Simulation summary

* isolated N⁰–Ag⁰ atom pair, lowest electronic state found, relative to the separate atoms: scalar-relativistic MP2 (remark: not checked against measurements) interaction energy (1.6 Å apart) 1.123 eV, interaction energy (1.8 Å apart) -0.419 eV, interaction energy (2 Å apart) -0.673 eV